NiP<sub>2</sub>O<sub>7</sub> [No. 4] by r2SCAN+U → valence-band separation E<sub>v1</sub> − E<sub>v2</sub> 0.00 eV
Ir<sub>3</sub>AuZn<sub>4</sub> [No. 139] by DFT (r2SCAN) → formation energy from the elements -0.21 eV atom⁻¹
Co<sub>4</sub>PdPt<sub>5</sub> [No. 123] by DFT (r2SCAN) → ε<sub>1</sub> at 633 nm -12, dielectric loss factor ε″ at 633 nm wavelength 27
MgCoSnO4 [Imma] by r2SCAN+U → number of 2p electrons per oxygen atom in filled states 5.2, occupied O 2p band centre relative to the VBM -3.35 eV